Task: estimate the MACE-MPA-0 (machine-learned potential) result for LiIBr2 (P63/mmc) (+2% uniaxial strain along [1-100]).
Answer: volume 31.3 Å³ per atom